Calculations on Bi₃S₄ (R3̄m, #166) with r2SCAN+D3(BJ) yield a formation energy from the elements of -0.38 eV/atom.
Calculations on Ba₂La₂Cu₂Se₃S₃ (Pm, #6) (+1.5% isotropic strain within the (001) plane) with r²SCAN yield an average electron effective mass of 0.60 m_e.
With r²SCAN, we obtain for KRbU₂O₆ (Fm3̄m, #225) a photon energy at which the absorption coefficient reaches 10 μm⁻¹ of 3.571 eV, a 589 nm reflectivity of 14.68 %, a refractive index at a wavelength of 589 nm of 2.243, an extinction coefficient at 589 nm of 0.006, a refractive index at a wavelength of 193 nm of 1.796 and an extinction coefficient at 193 nm of 1.305.
With HSE06+D3(BJ), we obtain for NbWS₄ (R3m, #160) a calculated bandgap of 0.00 eV.